RPBE//rev-vdW-DF2 gives AlCl2 adsorbed on AlCl-precovered Rh(111) with 9.9 AlCl per nm² (lateral cell area: 1.01 nm²) (remark: the same calculation in rev-vdW-DF2 missed its lab check on clean surfaces; an adsorbed state may be short-lived; it binds differently on the clean surface) an adsorption energy relative to that on the clean surface (positive = destabilized) of 1.25 eV.